Calculated properties

| Crystal | Symmetry | System | Theory | Largest local spin magnetic moment μ_spin [μB] |
|---|---|---|---|---|
| cubic Gd3YNi4Sb4 | P-43m, No. 215 | pressurized to 12 GPa | HSEsol | 7.000 |